At the optB86b-vdW level, AlGaPSe (P-3m1) shows a volume per atom of 22.8 Å^3/atom. At the r²SCAN+rVV10 level, Na2WS4 (I-42m) shows a D_calc of 3.37 g/cm^3, a signed distance to the hull of all other phases (positive above) of 37 meV/atom and a cohesive energy (E_coh) of 4.21 eV atom⁻¹. According to r²SCAN, Ni2Pb2ScZr (R3m) has a volume per atom of 20.0 Å^3/atom. According to r²SCAN, the (0001) surface of CsPt2Ag (R-3m) has a surface energy γ of 0.37 J/m^2. At the r²SCAN level, B2BaHIr2 (P4/mmm) shows a ΔE_f of -0.56 eV atom⁻¹. At the learned potential, on a structure that it relaxed and DFT didn't level, the (1 1 2) CuZn surface (P4/nmm) shows a ΔE_H* (MLFF energy and relaxation, not DFT-relaxed) of -0.26 eV, an E_ads of CH3 (MLIP energy and geometry, no DFT relaxation) of 0.95 eV and a MLIP-predicted ΔE_H* − ΔE_CH3* on a structure relaxed with the MLIP only of -1.21 eV. According to r²SCAN+rVV10, CaI3K (Cmcm) has a ΔE_f of -1.80 eV atom⁻¹. At the r²SCAN+rVV10 level, B2O6PbPo (R-3) shows an electron DOS mass of 1.95 mₑ, an electron effective mass in the lightest direction of 0.76 mₑ, an effective electron mass m_n* in the direction of largest mass of 1.41 mₑ, an interband spacing to the next-higher band at the electron band edge of 0.80 eV, a hole density-of-states effective mass of 0.84 mₑ and a smallest principal effective mass of holes of 0.60 mₑ. According to GGA-PBE, the (01-12) surface of alpha-Ta2C (P-3m1) has a surface energy γ of 2.95 J/m^2. At the HSE level, TlNO2 (Amm2) shows a calculated energy gap of 2.17 eV. At the VASP (PBEsol) level, MoSe2, doped with 10^19.2 cm⁻³ Nb, grown at 1100 °C with anion share 0.7 shows a log10 of the hole concentration in cm⁻³ of 18.74, an acceptor level E_A of 0.0840 eV, a log₁₀ of the solubility C_sol in cm⁻³ of 21.17 and a dopant supersaturation of -1.07 eV. According to r²SCAN, the (3 3 2) Al8As9Zn surface (I-4m2) has a work function Φ of 5.59 eV. According to r²SCAN, Ga2NpSi (P4/mmm) has a volume per atom of 18.6 Å^3/atom. At the G0W0 from r²SCAN level, tetragonal P2Zn3 (start: r²SCAN) shows a smallest direct energy gap from single-shot GW with r²SCAN orbitals and eigenvalues of 1.21 eV and a difference between the direct and fundamental band gaps (G0W0 from r2SCAN) of 0.00 eV. Experimentally, P2Zn3 (P42/nmc) has a band gap of 1.5 eV. At the r²SCAN+U level, F4LiNi (C2/m) shows a volume per atom of 10.1 Å^3/atom. At the HSE level, Li2CuI3 (Imm2) shows a calculated energy gap of 4.02 eV. According to r²SCAN, interstitial H (H_i) in Al6LaSr (P4/nmm) has a single-atom hydrogen binding energy in the host of 0.68 eV, a partial atomic volume of a single added H atom of -1.7 Å3 and a total magnetic moment of the cell with one extra H atom relative to the pristine cell of 1.18 μB. According to r²SCAN+rVV10, O3SrTi (Cmcm) has a D_calc of 4.98 g/cm^3, a signed distance to the hull of all other phases (positive above) of 82 meV/atom and a cohesive energy (E_coh) of 6.53 eV atom⁻¹. Experiment gives O3SrTi (Pm-3m) a density of 5.13 g/cm³ (synthetic). At the r²SCAN level, As2Mo (Cmc21) shows a total magnetic moment per atom of 0.00 Bohr magnetons per atom. According to GGA-PBE, 1T-LiS2Ti (P-3m1) has a D_calc of 3.10 g/cm^3, a signed distance to the hull of all other phases (positive above) of -22 meV/atom, a cohesive energy (E_coh) of 4.70 eV atom⁻¹ and a Fermi-level density of states of 0.55 per eV per atom. According to r²SCAN+rVV10, Cl6PbZn (C2) has a total magnetic moment per atom of 0.00 Bohr magnetons per atom. According to r²SCAN, BeAl2S4 (I-4) has a D_calc of 2.37 g/cm^3, a signed distance to the hull of all other phases (positive above) of 8 meV/atom and a cohesive energy (E_coh) of 4.50 eV atom⁻¹. According to HSE06 defect energies with mass action, WSe2, doped with 10^20.6 cm⁻³ Ta, grown at 950 °C with anion share 0.6 (remark: in holes, at the solubility limit) has a log10 doping limit (cm⁻³) of 20.88. According to our DFT code (PBEsol), Si: silicon with 1 Li and 1 H added, and 1 Si removed, in charge state −2, structure 03c713 has an E − E_start of -0.34 eV. According to r²SCAN, AlGe2NaO6 (C2) has a volume per atom of 11.0 Å^3/atom. According to VASP (rev-vdW-DF2), SiO2 with the LAU topology at 393 K and 4 bar (Xe/Kr mixture with 20% Xe, desorption pressure 0.02 bar) has a cyclic adsorption capacity of 0.888 mmol/g and a proportion of the adsorbed gas released of 89.4 %. At the r²SCAN level, Au3P2 (P6/mmm) shows a ΔE_f of 0.28 eV atom⁻¹. According to r²SCAN, GeSiTi (Fdd2) has a calculated energy gap of 0.00 eV. At the r²SCAN level, HfPd3 (P63/mmc) shows a ΔE_f of -0.86 eV atom⁻¹. According to r²SCAN+rVV10, the (110) surface of Ca3SbN (Pm-3m) has an ionization potential of 2.01 eV. According to GGA-PBEsol, Hf on nitride planes Al·Al·Al·Al·Al·Al·Al·Al·Al·Al·Al·Al·Al·Ga on GaN at +0% strain, In in channel plane 3 (remark: planes in order from the GaN) has a carrier density per unit area of 39.3 10¹²/cm², an average barrier height of 1.53 eV, a minimum rumpling of a nitride plane of 0.55 Å, a depth of the channel electron gas of 5.46 Å and an intersubband spacing of 1.01 eV. According to r²SCAN, PrThAl4 (P6/mmm) has a ΔE_f of -0.51 eV atom⁻¹.